- wurtzite GaN (No. 186), substitutional Co on the Ga site, spin state with total moment 4 μB for defect charge 0 and 3 μB for defect charge -1: HSE06 (remark: from an extrapolated curve; such barriers missed their lab check, and real ones can be far lower) classical barrier for hole capture at charge state -1 (configuration-coordinate diagram) 0.45 eV
- a-InGaZnO (In:Ga:Zn = 1:1:2), In atom (bonded to 6 O; 3.46 Å from the defect) at interstitial H (charge -1; as H on metal; nearest metals Zn at 1.7 Å, In at 1.9 Å, Zn at 2.7 Å, Ga at 2.9 Å and Zn at 3.4 Å): LAK on r2SCAN geometries (remark: such values missed their lab check, which had only other elements; a learned potential made the glass; usually not the lowest form at this charge; includes a lasting rearrangement of the glass) ¹¹⁵In NQCC (C_Q) 240 MHz
- an O vacancy in amorphous In-Ga-Zn oxide (In:Ga:Zn = 2:3:1), mean over O sites bonded to 3 In: r2SCAN (remark: a learned potential made the glass; not checked against measurements) energy relative to the average O site, charge +2 -0.13 eV
- gaseous Ni(EtCp), name: (ethylcyclopentadienyl)nickel: r2SCAN-D4//ωB97X-D3(BJ) (remark: a ground state's spin is unsure) adiabatic ionization energy (AIE) 6.33 eV
- (101) face of alpha-cristobalite SiO2 carrying 4.9 hydroxyls per square nanometre as single silanols, Zr atom (in C7H13N2Zr; bonded to 2 N and 5 C, and to O of the surface) of the adsorbed product of the step O-Zr(C5H5)(NMe2)2* + NH3 → O-Zr(C5H5)(NH2)(NMe2)* + HNMe2 (earlier: ZrCp(NMe2)3 binds at O-H and loses NMe2 as HNMe2), adsorbate coverage of 0.61 per nm²: PBEsol ΔSCF on r2SCAN+rVV10 geometries (remark: its lab check passed, but had no case like this; its calibration, in a metal, may not carry over; the product may have lower forms; less sure for a transition metal in a compound) Zr 3d5/2 core-level binding energy (CLBE, from the surface's pre-adsorption vacuum level, aligned to one measured peak) 186.22 eV
- cubic GaAs, Ru in an interstitial position, most stable configuration of each charge state: HSE06 defect level E(+2/+1) − Ev, hydrostatic strain with ΔV/V₀ = -1.5% 0.240 eV, defect level E(+2/+1) − Ev, hydrostatic strain with ΔV/V₀ = +1.5% 0.235 eV, (+2/+1) transition level above the valence band maximum under -2% biaxial (001) in-plane strain, for the lowest-energy orientation 0.008 eV, (+2/+1) transition level above the valence band maximum under +2% biaxial (001) in-plane strain, for the lowest-energy orientation 0.008 eV, ε(+2/+1) − E_VBM for the lowest-energy orientation under [110] uniaxial stress at -1% strain 0.144 eV, ε(+2/+1) − E_VBM for the lowest-energy orientation under [110] uniaxial stress at +1% strain 0.183 eV
- bare (0001) β-Si3N4, surface N atom (bonded to H and 2 Si; 0.3 Å below the adsorbate-free surface's top heavy atom) beside reacted PH3 (split into PH2 (on Si) and H (on N)), adsorbate coverage of 0.67 per nm²: HSE06 ΔSCF on r2SCAN+rVV10 geometries (remark: its lab check passed, but had no case like this; the surface is metastable, as it has a lower form; other products may be lower) N 1s core-level binding energy (CLBE, from the surface's pre-adsorption vacuum level, aligned to one measured peak) 404.13 eV, N 1s relative binding energy (substrate line set to zero) 1.47 eV
- InGaZnO4 (amorphous, 6.9 surface OH per nm²), surface O atom (bonded to Ga and In, and to Al of the adsorbate; 1.2 Å below the adsorbate-free surface's top heavy atom) beside the adsorbed product of the step O-AlMe2* + H2O → O-AlMe(OH)* + CH4 (earlier: AlMe3 monomer binds at O-H and loses Me as CH4), adsorbate coverage of 0.86 per nm²: r2SCAN ΔSCF on r2SCAN+rVV10 geometries (remark: its lab check passed, but had no case like this; one small patch, and a learned potential made the glass; the surface is metastable, as it has a lower form; the product may have lower forms) O 1s core-level binding energy (CLBE, from the surface's pre-adsorption vacuum level, aligned to one measured peak) 535.38 eV, O 1s relative binding energy (substrate line set to zero) 0.83 eV, O 1s core-level shift excluding final-state screening, relative to the same line of the substrate 0.10 eV, O 1s final-state shift vs. the substrate line 0.73 eV
- diamond cubic Si, C–Au complex (C_Si–Au_Si), charge -1, spin 1, about C3v symmetry, nucleus: Si with 4 Si at 2.36 to 2.37 Å, 5.97 Å from the atom with the most spin, mean of 6 alike: DD-PBE0 on HSE06 geometries (remark: the isotropic part lacks core polarization) ²⁹Si isotropic hf coupling (Axx + Ayy + Azz)/3 -14.3 MHz, ²⁹Si anisotropic HFCC A_aniso (A∥ = A_iso + 2A_aniso) -2.19 MHz
- imidazole adsorbed on amorphous Si2N2O with 1.7 NH2, 3.4 OH and 3.4 NH per nm², coverage 0.85 × 10¹⁴ cm⁻², molecular state: rev-vdW-DF2//r2SCAN+rVV10 (remark: not checked against measurements; one small patch, and a learned potential made the glass; the surface is metastable, as it has a lower form) adsorption energy (negative if bound) -0.79 eV
- unmodified cobalt (0001), ordered monolayer of the carboxylic acid C9H18O2 (R-COOH → RCOO* + ½ H2, R = octyl): r2SCAN+rVV10 on rev-vdW-DF2 geometries (remark: not checked against measurements; a small difference, which magnifies errors) reaction energy ΔEr per molecule inserted into the monolayer (from 3.81 to 4.76 molecules/nm², negative if downhill) -1.7 eV, reaction energy ΔEr per molecule inserted into the monolayer (from 4.76 to 5.44 molecules/nm², negative if downhill) -1.5 eV
- gas-phase reaction BF3 + NH3 → BF2(NH2) + HF: transition-state theory on ωB97M-V//PBE0-D3(BJ) (remark: not checked against measurements; the barrier from the reactants' complex may be much higher) log10 of the rate per molecule in s⁻¹ at a co-reactant partial pressure of 100 Pa and 200 °C -4.0, log10 of the rate per molecule in s⁻¹ at a co-reactant partial pressure of 100 Pa and 300 °C -2.8, log10 of the rate per molecule in s⁻¹ at a co-reactant partial pressure of 100 Pa and 400 °C -1.9
- interstitial Na in amorphous CaMgSi2O6, 0 charge state, average over supercells: HSE06 on r2SCAN geometries (remark: not checked against measurements; a learned potential made the glass; charge or spin leaves the guest in some cells; an electronic state is unsure) barrier for 10 Å migration out of its deepest site 2.14 eV
- F occupying the oxygen site in amorphous 1:2:1 In-Ga-Zn oxide, parent site O, CN = 3: Ga 1.86 Å, In 2.06 Å, In 2.16 Å, Fermi level: CBM, references: ½F2, ½O2: HISS (remark: a learned potential made the glass; not checked against measurements; one site in one model; may include the glass's own relaxation) E_f (q = +1) -0.14 eV
- a-InGaZnO (In:Ga:Zn = 5:1:3), In atom (bonded to 5 O; to 6 O without the defect; 2.62 Å from the defect) at an O vacancy (charge +2; the missing O was bonded to 2 In and 2 Zn; nearest metals Zn at 2.3 Å, In at 2.6 Å, Zn at 2.8 Å, In at 2.8 Å and Ga at 3.1 Å): r2SCAN (remark: not checked against measurements; a learned potential made the glass; includes a lasting rearrangement of the glass; without the cell's charged background, about 0.2 eV higher per unit of positive charge; with the core hole its sign may differ) initial-state chemical shift of the In 1s binding energy from its mean in the defect-free film 0.07 eV, change in the atom's initial-state In 1s binding energy on introducing the defect 0.28 eV
- gas-phase reaction InH3(OH2) → InH3 + H2O: PBE0-D3(BJ) In-L bond length in the reactant (L = leaving ligand, bound through O) 2.441 Å, total Wiberg-Mayer bond order to the leaving ligand 0.23, reciprocal of the compliance constant of the bond that breaks 41 N/m, net Bader charge on the leaving group in the reactant 0.04 e, electronic dissociation energy with fragments kept at their geometries in the reactant 53 kJ/mol